When the Mössbauer signal from 121Sb nuclei in ClMn2O6Sb3 (P2/c, no. 13) is calculated with r2SCAN+rVV10, the mean isomer shift against InSb is -2.97 mm/s.
We ran r2SCAN+rVV10 on the 121Sb Mössbauer spectrum of K2PuAl2Sb4 (C2/m) and found that its mean isomer shift against InSb is 0.22 mm/s.
When the 121Sb Mössbauer spectrum of La6Ge2Sb3Te (C2/m) is calculated with r2SCAN+rVV10, the mean isomer shift against InSb is 0.89 mm/s.
We ran r2SCAN+rVV10 on the Mössbauer signal from 121Sb nuclei in LaSb2Sn (C2221, no. 20) and found that its mean isomer shift against InSb is -0.83 mm/s.